Computed values

Calculations on a neutral As vacancy in GaAlPAs (space group R3m) (28-atom cell) with DFT-LDA yield a net spin magnetisation per cell of 0.943 μB and a highest spin magnetic moment among all atomic sites of 0.387 μB. With GGA-PBE, we obtain for a bismuth atom occupying a nickel lattice site in nickelous oxide (space group R-3m) (biaxial ε_∥ = -3% on (0001), doping level 1/14) (remark: doubtful: the moment doesn't fit the electron count, so bands are partly filled on this k-mesh) a net spin magnetisation per cell of 2.084 μB and a highest spin magnetic moment among all atomic sites of 1.317 μB. With GGA-PBE, we obtain for a tantalum atom occupying a hafnium lattice site in HfVO4 (space group Cmmm) (substituted fraction x = 1/4) a net spin magnetisation per cell of 5 μB and a highest spin magnetic moment among all atomic sites of 1.232 μB. With PBE+D3(BJ), we obtain for V substituting for Sn in SnPtS2Se2 (space group P3m1) (1 in 4) (remark: doubtful: the moment doesn't fit the electron count, so bands are partly filled on this k-mesh) a net spin magnetisation per cell of 0.561 μB and a highest spin magnetic moment among all atomic sites of 0.573 μB.